Computed values

Si(100)-(2×1), with one OH and one H on each dimer, and every OH on the same side of the row, reaction O-H* + O-SiH3* → (O)2SiH2* + H2 (later ligand exchange; following O-H* + SiH3(NiPr2) → O-SiH3* + HNiPr2; the grafted Si is bonded to one O of the surface), 1.18 nm² cell by HSE06-D3(BJ)//r2SCAN+rVV10 (remark: its k-points omit Γ, so the gap may be too wide; may be largely strain) => calculated energy gap of the reacted thin slab including surface states once any gaseous product has left 1.99 eV, post-reaction HOMO level of the slab relative to E_vac (any gaseous by-product removed) -5.43 eV, vacuum-aligned lowest empty level of the slab after reaction and purge of any gaseous product -3.43 eV
aqueous cleavage of the Si-C bond of SiF3-C≡CH (a cluster model of a low-k film, as made or after a plasma) by acid hydrolysis with H3O⁺, 3 additional explicit water molecules, 1 M etchant, associative mechanism by r2SCAN-D4/SMD//B3LYP-D4 (remark: this method missed its lab check; probably too high, as the hydronium must stay beside the bond) => G_rel of the reactant complex (RC) at 25 °C, with the infinitely separated reactants set to zero 32.4 kJ mol⁻¹, first transition-state Gibbs energy referenced to infinitely separated reactants (silicon–oxygen bond formation and 2 hydrogen transfers, 25 °C) 78.9 kJ mol⁻¹, Gibbs free energy of the intermediate (adduct) relative to the separated reactants at 25 °C 47.1 kJ mol⁻¹, Gibbs free energy of TS2 (Si–C bond cleavage with H transfer) relative to the separated reactants at 25 °C 104.6 kJ mol⁻¹, Gibbs free energy change from the separated reactants to the product complex at 25 °C -26.8 kJ mol⁻¹